Compound; Space group; System; Functional; Result
NdNiCl; No. 164; -; r2SCAN+rVV10; vdW-corrected r2SCAN phonon thermal conductivity κph in the direction of best heat conduction at 300 K 6.1 W m-1 K-1
InSiS3; No. 162; -; r2SCAN+rVV10; vdW-corrected r2SCAN phonon thermal conductivity κph in the direction of best heat conduction at 300 K 6.9 W m-1 K-1
ZrSeS; No. 164; temperature: 300; r2SCAN+rVV10; "vdW-corrected r2SCAN phonon thermal conductivity κph in the direction of best heat conduction at 300 K 12.7 W m-1 K-1; Tr(κL)/3 of the isotopically pure material at 300 K (BTE, r2SCAN functional) 9.12 W m-1 K-1; four-phonon contribution to the total scattering rate of heat-carrying phonons at 300 K (BTE, r2SCAN) 6.3 %; phonon mean free path at 50% cumulative lattice thermal conductivity at 300 K (BTE, r2SCAN) 65.9 nm; a-axis lattice thermal conductivity at 300 K (r2SCAN, phonon BTE) 12.70 W m-1 K-1; r2SCAN lattice thermal conductivity κL in the b direction at 300 K from the phonon Boltzmann equation 12.70 W m-1 K-1"
AlGeTe; R-3m; -; r2SCAN+D4; vdW-corrected r2SCAN phonon thermal conductivity κph in the direction of best heat conduction at 300 K 29.1 W m-1 K-1
AlGeSe3; No. 162; -; r2SCAN+rVV10; vdW-corrected r2SCAN phonon thermal conductivity κph in the direction of best heat conduction at 300 K 8.8 W m-1 K-1
InSiSe3; No. 162; -; r2SCAN+rVV10; vdW-corrected r2SCAN phonon thermal conductivity κph in the direction of best heat conduction at 300 K 4.3 W m-1 K-1
HfZrS6; No. 6; -; r2SCAN+rVV10; vdW-corrected r2SCAN phonon thermal conductivity κph in the direction of best heat conduction at 300 K 21.6 W m-1 K-1